First-principles data

[r2SCAN+rVV10] isolated Nb adatom on 2 ML of pseudomorphic Nb on W(110) (remark: not checked against measurements; functionals disagree on its spin; the added element's arrangement is assumed): hopping diffusion barrier in the easiest direction = 0.157 eV